(100) monoclinic AlAg<sub>2</sub> surface [C2/m, No. 12], slab thickness = 9.9 Å by DFT (r2SCAN) => specific surface energy 1.11 J/m^2
tetragonal Co<sub>2</sub>RhNb [P4/mmm, No. 123], Fe<sub>Rh</sub>, 1-in-8 replacement by DFT-LDA => spin polarization near E<sub>F</sub> -3.38 %, net spin magnetisation per cell 1.554 μ_B, largest local magnetic moment (spin contribution) 1.142 μ_B
hexagonal Sn<sub>3</sub>Rh<sub>6</sub>SrAs [P-6m2, No. 187], neutral V<sub>Rh</sub> (11-fold site), supercell size: 33 atoms, reference: pure elements by MACE-MPA-0 (machine-learned potential) => ΔE<sub>f</sub> 1.22 eV
triclinic In<sub>6</sub>Au<sub>5</sub>Sb<sub>4</sub> [P1, No. 1], neutral V<sub>Au</sub> (site 5 of 5), supercell size: 30 atoms, reference: pure elements by DFT (r2SCAN) => ΔE<sub>f</sub> 0.96 eV
Cd4Hg2SeTe5 [P3m1], neutral Te-on-Hg antisite (next to 1 Se and 3 Te), 36-atom cell, from the pure elements by optB88-vdW (remark: doubtful: it includes the strain energy of another functional's geometry) => ΔE<sub>f</sub> 1.51 eV
rhombohedral Na<sub>3</sub>AsSe<sub>3</sub> [R3c, No. 161], Ge<sub>As</sub>, 1-in-4 replacement by PBE0 => calculated HOMO-LUMO gap 1.935 eV, net spin magnetisation per cell 1 μ_B, largest local magnetic moment (spin contribution) 0.219 μ_B
trigonal Y<sub>3</sub>Mg<sub>8</sub>Ca [P3m1, No. 156], La<sub>Y</sub> (next to 3 Ca, 12 Mg and 1 Y), 1-in-9 replacement by PBEsol+SOC => density of electronic states g(E) within roughly 0.4 eV on either side of the Fermi level 0.991 states/eV per atom
(11-20) hexagonal Zn<sub>2</sub>CuIrBa<sub>4</sub> surface [P-6m2, No. 187], slab thickness = 8.9 Å by DFT (r2SCAN) => specific surface energy 0.53 J/m^2
trigonal In<sub>3</sub>Cu<sub>8</sub>Mg [P3m1, No. 156], Pb<sub>In</sub> (next to 12 Cu, 3 In and 1 Mg), 1-in-9 replacement by DFT (PBEsol) => density of electronic states g(E) within roughly 0.4 eV on either side of the Fermi level 0.258 states/eV per atom
monoclinic RhCs<sub>4</sub>O<sub>4</sub> [C2/m, No. 12] by PBEsol+SOC => magnetic moment 0.33 μB/atom
AgInSbS4 [Imma], Br substituting for S (next to 1 Ag, 1 In and 2 Sb), 1 in 16 by MS-PBEl => density of electronic states g(E) within roughly 0.4 eV on either side of the Fermi level 0.295 states/eV per atom
In5GaN4Sb2 [Cm], As substituting for N (site 3 of 4), 12.5% As by MVS => density of electronic states g(E) within roughly 0.4 eV on either side of the Fermi level 0.079 states/eV per atom
cubic SnCuSb [F-43m, No. 216] by HISS => calculated energy band gap 0.00 eV
orthorhombic Cr<sub>3</sub>V<sub>2</sub>ZrNb<sub>6</sub> [Cmmm, No. 65] by hybrid DFT (HSE06) => formation enthalpy 0.36 eV per atom
Li2BeGe [Imm2] by optB88-vdW => cell volume per atom 12.5 A^3/atom
Rb2RhF6 [P-3m1], (11-20) surface, 8.8 Å film by hybrid DFT (HSE06) => ionization potential (IP) 7.55 eV